Simulation summary

Calculations on the neutral Na vacancy (site 3 of 3) in FH4Na5 (R-3m, rhombohedral) (simulation box of 30 atoms) with PBEsol yield a net spin moment of the cell of 1 μB and a largest spin moment on one atom of 0.129 μB.
Calculations on a (110) slab of CoGe2Ir (P4/mmm, tetragonal) (slab thickness = 4.1 Å) with PBEsol yield a mean distance to the nearest neighbour of 2.506 Å, a distance between the film's outermost nuclei of 2.296 Å and a shortest distance between two atoms of 2.481 Å.